formula  case  theory  remark  result
W(110) (clean surface)  MoCl5 adsorbed on a full inhibitor layer of thiophene (bound by thiophene → C4H4S*; 2.7 per nm²), less one molecule per cell,, 1.48 nm² cell  transition-state theory on rev-vdW-DF2//r2SCAN+rVV10  not checked against measurements; with estimated vibrations  Ea(molecular desorption, 400 °C) in the Arrhenius rate law 3.95 eV; log10 k_des (k_des in s⁻¹) for desorption of the intact molecule at 250 °C -19.4; log10 k_des (k_des in s⁻¹) for desorption of the intact molecule at 400 °C -10.9; log10 k_des (k_des in s⁻¹) for desorption of the intact molecule at 550 °C -5.5
non-crystalline Si3N4 with 4.3 surface NH2 and 4.3 surface NH per square nanometer  MoO2Cl2 adsorbed on a full inhibitor layer of butanoic acid (bound by nPrCOOH + NH2* → C4H7O2* + NH3; 4.3 per nm²), 1.16 nm² cell  transition-state theory on HSE06-D3(BJ)//r2SCAN+rVV10  not checked against measurements; one patch of a glass that a learned potential made; the slab has a lower form; with estimated vibrations  Ea(molecular desorption, 400 °C) in the Arrhenius rate law 1.13 eV; log10 k_des (k_des in s⁻¹) for desorption of the intact molecule at 250 °C 6.6; log10 k_des (k_des in s⁻¹) for desorption of the intact molecule at 400 °C 9.1; log10 k_des (k_des in s⁻¹) for desorption of the intact molecule at 550 °C 10.6
hydroxylated monoclinic ZrO2 (-111) surface with a bridging OH density of 4.5 nm⁻²  dicarbonyl(cyclopentadienyl)(ethyl)ruthenium adsorbed, 1.33 nm² cell  transition-state theory on ωB97M-V//r2SCAN+rVV10  not checked against measurements  Ea(molecular desorption, 250 °C) in the Arrhenius rate law 0.84 eV; log10 k_des (k_des in s⁻¹) for desorption of the intact molecule at 150 °C 8.6; log10 k_des (k_des in s⁻¹) for desorption of the intact molecule at 250 °C 10.5; log10 k_des (k_des in s⁻¹) for desorption of the intact molecule at 350 °C 11.8; log10 k_des (k_des in s⁻¹) for desorption of the intact molecule at 450 °C 12.7
OH-terminated amorphous Al2O3 (7.2 OH nm⁻²)  Mo(C6H6)2 adsorbed on a full inhibitor layer of aniline (bound by aniline + OH* → C6H6N* + H2O; 4.5 per nm²), less one molecule per cell,, 1.11 nm² cell  transition-state theory on optB88-vdW//r2SCAN+rVV10  not checked against measurements; a structure isn't fully relaxed; one patch of a glass that a learned potential made; the slab has a lower form; with estimated vibrations  Ea(molecular desorption, 250 °C) in the Arrhenius rate law 0.72 eV; log10 k_des (k_des in s⁻¹) for desorption of the intact molecule at 150 °C 7.9; log10 k_des (k_des in s⁻¹) for desorption of the intact molecule at 250 °C 9.5; log10 k_des (k_des in s⁻¹) for desorption of the intact molecule at 350 °C 10.6
Mo(110) (clean surface)  isopropoxodimethylaluminium adsorbed, 1.12 nm² cell  transition-state theory on optB88-vdW//r2SCAN+rVV10  not checked against measurements  Ea(molecular desorption, 250 °C) in the Arrhenius rate law 2.47 eV; log10 k_des (k_des in s⁻¹) for desorption of the intact molecule at 150 °C -9.2; log10 k_des (k_des in s⁻¹) for desorption of the intact molecule at 250 °C -3.6; log10 k_des (k_des in s⁻¹) for desorption of the intact molecule at 350 °C 0.2; log10 k_des (k_des in s⁻¹) for desorption of the intact molecule at 450 °C 2.9
Co(0001) (clean surface)  tricarbonyl(trimethylenemethane)ruthenium adsorbed, 0.84 nm² cell  transition-state theory on optB88-vdW//r2SCAN+rVV10  not checked against measurements; the adsorbed molecule has a nearly broken bond  Ea(molecular desorption, 250 °C) in the Arrhenius rate law 2.58 eV; log10 k_des (k_des in s⁻¹) for desorption of the intact molecule at 150 °C -12.2; log10 k_des (k_des in s⁻¹) for desorption of the intact molecule at 250 °C -6.3; log10 k_des (k_des in s⁻¹) for desorption of the intact molecule at 350 °C -2.3; log10 k_des (k_des in s⁻¹) for desorption of the intact molecule at 450 °C 0.5
Cu(111) (clean surface)  RuO4 adsorbed on a full inhibitor layer of 1-hexyne (bound by BuCCH → C6H9* + ½ H2; 6.1 per nm²), 1.48 nm² cell  transition-state theory on r2SCAN+rVV10  not checked against measurements; each molecule is taken to wait as the bound ion; it binds more strongly between the inhibitors; the adsorbed precursor is ionized, so this holds only at about one per cell; with estimated vibrations  Ea(molecular desorption, 250 °C) in the Arrhenius rate law 0.98 eV; log10 of the prefactor of molecular desorption in s⁻¹ at 250 °C 15.4; log10 k_des (k_des in s⁻¹) for desorption of the intact molecule at 150 °C 3.7; log10 k_des (k_des in s⁻¹) for desorption of the intact molecule at 250 °C 6.0; log10 k_des (k_des in s⁻¹) for desorption of the intact molecule at 350 °C 7.5
amorphous HfO2 with 6.7 OH per nm²  dichlorobis(cyclopentadienyl)hafnium adsorbed on a full inhibitor layer of butanethiol (bound by BuSH + OH* → C4H9S* + H2O; 3.3 per nm²), less one molecule per cell,, 1.19 nm² cell  transition-state theory on r2SCAN+rVV10  not checked against measurements; one patch of a glass that a learned potential made; with estimated vibrations  Ea(molecular desorption, 250 °C) in the Arrhenius rate law 0.72 eV; log10 of the prefactor of molecular desorption in s⁻¹ at 250 °C 17.6; log10 k_des (k_des in s⁻¹) for desorption of the intact molecule at 150 °C 9.0; log10 k_des (k_des in s⁻¹) for desorption of the intact molecule at 250 °C 10.7; log10 k_des (k_des in s⁻¹) for desorption of the intact molecule at 350 °C 11.8